First-principles data

formula  symmetry  case  theory  density of states within about 0.2 eV of the Fermi level [states/eV per atom]
Mg<sub>2</sub>Pd<sub>5</sub>P<sub>2</sub>  P4/mmm  -  LDA  0.219
Ta3Cu5  P4/mmm  +0.8% biaxial strain in the (001) plane  TASK  0.796